First-principles data

IrSi (Pnma, no. 62), Si self-interstitial (Si(i)) | GGA-PBEsol (remark: the same calculation in r2SCAN missed its lab check on diffusion in compounds; the perfect crystal would probably distort at 0 K; a lower path may exist; the crystal distorts easily, so it may depend on the cell; may not be converged with the cell's size) | sum of defect formation energy and migration barrier along a, stoichiometric crystal at 300 °C: 4.27 eV
the Σ21 (4-21)[11-2] symmetric tilt grain boundary in diamond-cubic Ge | r²SCAN | shortest distance between two germanium atoms: 2.37 Å
a-Al2O3 (7.2 OH/nm²), 1-hexene adsorbed, 1.11 nm² cell | HSE06-D3(BJ)//r²SCAN+rVV10 (remark: not checked against measurements; one patch of a glass that a learned potential made; the slab has a lower form) | molecular adsorption energy (negative if bound): -0.85 eV
amorphous form of InGaZnO4, Ga atom (bonded to 5 O; 3.28 Å from the defect) at an O vacancy holding two H (charge 0; as two H on metals; the missing O was bonded to 2 In and 1 Ga; nearest metals In at 2.0 Å, Ga at 2.0 Å, In at 2.9 Å, Ga at 3.6 Å and Ga at 3.9 Å) | HSE06 on r²SCAN geometries (remark: such values missed their lab check; a learned potential made the glass; includes a lasting rearrangement of the glass) | NQCC C_Q for Ga-71: 13.7 MHz
freestanding nanosheet of polar Pmn2_1-phase HfO2 with (011) faces and 2 cation layers, indexed on a 3.4 × 5.1 × 3.8 Å cell, bare, faces named by its polarization as cut | r²SCAN on r²SCAN+rVV10 geometries (remark: not checked against measurements; the film left that phase as it relaxed, and what it became depends on the search) | surface excess energy per unit area relative to the parent crystal, averaged over both sides: 1.097 J/m2 | energy above the bulk monoclinic (P21/c) polymorph: 868.9 meV per cation | vacuum level offset ΔE_vac (positive polar face minus negative polar face): 0.00 eV
ZrO2(-111) (monoclinic, hydroxylated, bridging OH at 4.5 nm⁻²), surface Zr atom (bonded to 6 O, and to S of the adsorbate; 1.2 Å below the adsorbate-free surface's top heavy atom) beside reacted PhSH (split into C6H5S (on Zr) and H (on O)), coverage 0.75 per nm² | HSE06 ΔSCF on r²SCAN+rVV10 geometries (remark: its lab check passed, but had no case like this; its calibration, in a metal, may not carry over; other products may be lower; less sure for a transition metal in a compound) | zirconium 3d5/2 ionisation energy referred to the adsorbate-free surface's vacuum level after calibration against a single measured line: 186.10 eV
hydroxylated α-cristobalite SiO2(101) (single silanols, 4.9 OH/nm²), O atom (in C4H12NO3Si; bonded to C and O) of the adsorbed product of the step O-SiMe2(NMe2)* + O3 → O-SiMe2(NMeCH2-OOOH)* (earlier: SiMe2(NMe2)2 binds at O-H and loses NMe2 as HNMe2), coverage 0.61 per nm² | PBEsol ΔSCF on r²SCAN+rVV10 geometries (remark: not checked against measurements; the product may have lower forms; less sure, as electrons probably drifted into a level that the hole pulls down) | ΔBE(O 1s) vs. O bonded to O in O3(g): -2.34 eV
Ni_6 on Si(111):CH3, one CH3 per outermost Si atom, lowest form found, unreacted with the surface | HSE06+D3(BJ)//r²SCAN+rVV10 (remark: the same calculation in r2SCAN+rVV10 missed its lab check; an atom lies within the surface; may include a change of the surface itself; includes the cost of raising sunken adatoms to the surface; a larger cell may hold a lower, longer shape; rests on an intact structure that is metastable against reacting with the surface; the flat form isn't level) | cluster binding energy per atom vs. separated adatoms on the surface (positive = bound): -0.25 eV
aqueous equilibrium [In(C2O4)2(H2O)2]⁻ + C2O4²⁻ ⇌ [In(C2O4)3]³⁻ + 2 H2O, ligand, in any protonation state: oxalate | r²SCAN-D4/SMD//B3LYP-D4 with 12 explicit outer waters (remark: the same calculation in ωB97M-V/SMD missed its lab check; the method's mean absolute error on like measurements is 1.9 log units) | log stability constant (log₁₀ K) at 25 °C: 0.9
gas-phase reaction IrH(CO)4 → IrH(CO)3 + CO | a collision-limit estimate on ωB97M(2)//PBE0-D3(BJ) with Lindemann falloff (remark: not checked against measurements) | decadic logarithm of the maximum rate coefficient in s⁻¹ at 300 °C in 100 Pa of N2: 5.0
Ce:Hf0.5Zr0.5O2 in the antipolar Pbca phase, 6.25 cation% Ce, clamped to the polar phase's (001) plane at -2% biaxial strain, in its own lowest orientation, one quasi-random Hf15Zr15Ce2O64 cell | r²SCAN+rVV10 | Q_Bader(Ce), mean: 2.41 e | Q_Bader(Hf), mean: 2.73 e | Q_Bader(Zr), mean: 2.69 e | Q_Bader(O), mean: -1.34 e
conversion of adsorbed MoO(NH)Cl2 to adsorbed MoO(HCl)NCl on Mo/N-terminated β-Mo2N(001) | optB88-vdW//rev-vdW-DF2 (remark: this method puts whole depositions too far uphill; a bond is so stretched that an adsorbate may be little more than its pieces) | ΔrE for separately adsorbed species: 2.15 eV
gaseous Hf(OSi(NH2)3)(MeCp)2(CH3) | ωB97X-D3(BJ) | electric dipole moment: 0.91 D
zinc-blende GaAs (F-43m), interstitial C, charge 0, spin 1, about Cs symmetry, nucleus: C with 1 As at 1.84 Å and 2 Ga at 1.97 Å, part of the defect and with the most spin | r²SCAN on HSE06 geometries | spin-up minus spin-down electron count in the atom's Voronoi cell: 0.792 electrons
indium-doped wurtzite ZnO (12.5% of the cation sites) with 6.25% compensating cation vacancies, stress-free, one quasi-random Zn39In6O48 cell, single domain | r²SCAN (remark: the same calculation in r2SCAN+rVV10 missed its lab check) | piezoelectric strain coefficient d33: 17.1 pm/V | piezoelectric strain coefficient d31: -7.0 pm/V | piezoelectric strain coefficient d15: -11.0 pm/V | d33,f (clamped film, along c): 9.22 pm/V
Nb/Nb(110), single adatom | GGA-PBEsol (remark: the same calculation in r2SCAN+rVV10 missed its lab check on barriers; functionals disagree on its spin) | adatom migration barrier for hopping in the most favourable direction: 0.296 eV
CH3CHCH2 adsorbed on the W (110) facet | r²SCAN+rVV10//rev-vdW-DF2 (remark: the same calculation in rev-vdW-DF2 missed its lab check on binding energies) | harmonic Gibbs free energy of adsorption at 10 Pa and 200 °C: -0.91 eV | harmonic Gibbs free energy of adsorption at 10 Pa and 300 °C: -0.64 eV | harmonic Gibbs free energy of adsorption at 10 Pa and 400 °C: -0.36 eV
the reaction MoH2Cp2(g) + 2 SiH3N(CH3)2(g) → MoSi2(s) + 2 CH3NCH2(g) + 5 C2H2(g) + 5 H2(g) | ωB97M-V with measured sublimation enthalpies and rev-vdW-DF2's formation energy of the solid (remark: this method missed its lab check) | reaction enthalpy ΔH at T = 298 K: 10.27 eV
ordered In0.125Al0.875N (Cm, no. 8), C atom occupying an Al lattice site (C(Al)), an ordered alloy, on the 4b site with 4 N neighbours at a mean 1.89 Å | DD-RSH-CAM (remark: this method missed its lab check) | (1+/0) defect level above the top of the valence band: 3.95 eV | (1+/0) defect level below the bottom of the conduction band: 1.28 eV | (0/1-) defect level above the top of the valence band: 4.30 eV | (0/1-) defect level below the bottom of the conduction band: 0.92 eV
CaGa2Al2 (I4/mmm, no. 139), r2SCAN structure | r²SCAN + Boltzmann transport with a constant relaxation time (remark: this method missed its lab check on Hall coefficients for a constant mean free path; the mean Hall coefficient's sign depends on the scattering that is assumed; so anisotropic that a polycrystal's value can lie far from the mean) | initial slope dρ_H/dB of the ordinary Hall resistivity for B ∥ a at 295 K (negative if electron-like): 2.75 ×10⁻¹⁰ m³/C | normal Hall coefficient at 295 K in a weak magnetic field parallel to c (negative for n-type conduction): -1.85 ×10⁻¹⁰ m³/C | low-field ordinary Hall constant at 295 K, averaged over field directions (positive if hole-like): 1.22 ×10⁻¹⁰ m³/C
bare Ru(0001), reaction Ta(NMe2)5 → C10H29N5Ta* + H* (by C-H scission; Ta(NMe2)5 = pentakis(dimethylamido)tantalum) at a full inhibitor layer of acetic acid (bound by AcOH → C2H3O2* + ½ H2; 7.6 per nm²), 1.57 nm² cell, gas at 10 Pa | transition-state theory on r²SCAN+rVV10 (remark: not checked against measurements; from a constrained structure, not a true saddle; the inhibitors move aside, over an unknown barrier; with estimated vibrations) | Arrhenius activation energy for reaction from the adsorbed state (250 °C): 4.50 eV | log10(A / s⁻¹) for the reaction from the adsorbed state at 250 °C: 9.6 | log10 k_fwd (k_fwd in s⁻¹, adsorbed reactant) at 250 °C: -33.8 | log10 of the reactive uptake coefficient at 250 °C: -48.5
aqueous half-reaction [Ir(NH3)6]⁴⁺ + e⁻ ⇌ [Ir(NH3)6]³⁺ | r²SCAN-D4/SMD//B3LYP-D4 with no outer waters and a literature proton hydration energy (remark: the same calculation in ωB97M-V/SMD missed its lab check; the method's mean absolute error on like measurements is 0.26 V) | E⁰ vs. standard hydrogen electrode: 2.66 V
the reaction RuCl2(CO)2* → RuCl(CO)2* + Cl* on Ru/Si-terminated CsCl-type RuSi(110) | harmonic transition-state theory on optB88-vdW//rev-vdW-DF2 (remark: the same calculation in rev-vdW-DF2 missed its lab check on barriers; the saddle has no imaginary mode on a rigid slab) | base-10 logarithm of the forward reaction rate constant in s⁻¹ at 200 °C: 5.7 | base-10 logarithm of the forward reaction rate constant in s⁻¹ at 300 °C: 7.0 | base-10 logarithm of the forward reaction rate constant in s⁻¹ at 400 °C: 8.0 | log10 of the site-normalized backward rate constant in s⁻¹ at unit coverages, 300 °C: 7.9
aqueous cleavage of the Si-O bond of Si(OH)3-OH by HF with HCl, 3 further explicit waters, etchant at 1 mol/L, its parts already together, associative path | ωB97M-V/C-PCM//B3LYP-D4 (remark: this method missed its lab check) | complexation free energy at 25 °C (reactant complex minus separated reactants): 10.3 kJ mol⁻¹ | ΔG at 25 °C from the separated reactants to the first transition state (Si–F bond formation with hydrogen transfer): 60.8 kJ mol⁻¹ | G(first intermediate, adduct) − G(separated reactants) at 25 °C: 31.9 kJ mol⁻¹ | free energy at 25 °C of the second activated complex (2 hydrogen transfers) relative to the sum of the individual reactant free energies: 41.7 kJ mol⁻¹ | G(INT2, adduct) − G(separated reactants) at 25 °C: 16.2 kJ mol⁻¹ | Gibbs free energy of the third intermediate (adduct) relative to the separated reactants at 25 °C: 14.9 kJ mol⁻¹